Calculated properties

crystal, symmetry, system, theory, remark, result
wurtzite CuCl, P63mc, "+2% uniaxial strain along [1-100], other dimensions held", GGA-PBE, -, E_strain 1.111 meV/atom; applied uniaxial stress (σ > 0 for tension) 1.193 GPa
Hf2VN3, P-3m1, +2.4% biaxial strain in the (11-20) plane, MACE-MPA-0 (machine-learned potential), -, E_strain 15.89 meV/atom; average in-plane stress (tensile positive) 9.486 GPa
NbTiN2, #123, "uniaxially strained by +1.6% along [001], zero transverse strain", MACE-MPA-0 (machine-learned potential), -, E_strain 4.362 meV/atom; applied uniaxial stress (σ > 0 for tension) 8.157 GPa
ordered Ge0.5Si2.5N4, #6, "biaxially strained by -2.4% in the (010) plane, cell otherwise fixed", LDA, doubtful, E_strain 23.83 meV/atom
NiPdPtFe, #47, "biaxially strained by -4.5% in the (010) plane, cell otherwise fixed", SevenNet-l3i5 (machine-learned potential), -, E_strain 70.77 meV/atom; average in-plane stress (tensile positive) -19.95 GPa
HfZrSnS6, -, "sheet, +2.4% biaxial strain in its plane", MACE-MPA-0 (machine-learned potential), -, "E_strain 11.57 meV/atom; average in-plane stress σ_2D (+ tensile, − compressive) 1.813 N/m"
HfO2 (hafnium dioxide), #137, "biaxially strained by -3.6% in the (001) plane, cell otherwise fixed", GGA-PBEsol, -, E_strain 62.72 meV/atom; average in-plane stress (tensile positive) -27.42 GPa
rhombohedral double perovskite TaBiBa2O6, -, "biaxially strained by +2.4% in the (10-10) plane, cell otherwise fixed", GGA-PBEsol, "doubtful: the cells may differ in a second way, such as a distortion that only some of them made, so their differences needn't come from the stated change", E_strain 13.93 meV/atom; average in-plane stress (tensile positive) 6.188 GPa
TiGeSiO6, #3, "biaxially strained by -3% in the (001) plane, cell otherwise fixed", GGA-PBEsol, -, E_strain 22.11 meV/atom; average in-plane stress (tensile positive) -6.973 GPa
IrNi3Ge2Si2, Pm, +2% biaxial strain in the (001) plane, MACE-MPA-0 (machine-learned potential), -, E_strain 7.098 meV/atom; average in-plane stress (tensile positive) 4.073 GPa
willemite-II Si3N4, I-43d, "+3% uniaxial strain along [001], other dimensions held", GGA-PBE, -, E_strain 9.773 meV/atom; applied uniaxial stress (σ > 0 for tension) 10.83 GPa
high quartz (silicon(IV) oxide), -, uniaxial [1-100] strain of -0.75%, GGA-PBEsol, -, E_strain 0.349 meV/atom; applied uniaxial stress (σ > 0 for tension) -0.912 GPa
L10 VIr, P4/mmm, -0.75% biaxial strain in the (001) plane, PET-OMat-S (machine-learned potential), -, E_strain 1.645 meV/atom; average in-plane stress (tensile positive) -2.488 GPa
MnAu2, I4/mmm, +3% biaxial strain in the (001) plane, MACE-MPA-0 (machine-learned potential), -, E_strain 12.86 meV/atom; average in-plane stress (tensile positive) 3.950 GPa
WS2 (tungsten(IV) sulfide), -, "ultrathin sheet, under an in-plane biaxial strain of -2%", Stillinger-Weber (force field), -, "E_strain 11.54 meV/atom; average in-plane stress σ_2D (+ tensile, − compressive) -3.420 N/m"
NbMoSe3S, P3m1, -1.5% biaxial strain in the (0001) plane, LDA, doubtful: it includes the strain energy of another functional's geometry, E_strain -1.405 meV/atom
NbTi2N3, #164, "biaxially strained by +2.4% in the (0001) plane, cell otherwise fixed", GGA-PBE, doubtful, E_strain 20.95 meV/atom
HfSiO4, Cmmm, -2.4% biaxial strain in the (100) plane, PET-MAD-S 1.6 (machine-learned potential), -, E_strain 20.96 meV/atom; average in-plane stress (tensile positive) -14.37 GPa
Bi3SbTe6, #160, biaxially strained by -3% in the (0001) plane, LDA, -, E_strain 13.81 meV/atom; average in-plane stress (tensile positive) -2.328 GPa
wurtzite GaP, P63mc, -0.8% uniaxial strain along [0001], r²SCAN, -, E_strain 0.790 meV/atom; applied uniaxial stress (σ > 0 for tension) -1.497 GPa
RbCsSiBrI5, #44, biaxially strained by +2.4% in the (001) plane, SevenNet-0 (machine-learned potential), -, E_strain 1.294 meV/atom; average in-plane stress (tensile positive) 0.186 GPa
CuAu-ordered In0.5Ga0.5Sb, -, biaxially strained by +1% in the (001) plane, GGA-PBE, -, E_strain 1.240 meV/atom; average in-plane stress (tensile positive) 0.572 GPa
In3GaP2As2, Cm, "+1% uniaxial strain along [010], other dimensions held", MACE-MPA-0 (machine-learned potential), -, E_strain 0.854 meV/atom; applied uniaxial stress (σ > 0 for tension) 1.020 GPa
merenskyite (palladium ditelluride), -, "biaxially strained by +3.6% in the (0001) plane, cell otherwise fixed", CHGNet 0.3.0 (machine-learned potential), -, E_strain 11.05 meV/atom; average in-plane stress (tensile positive) 1.306 GPa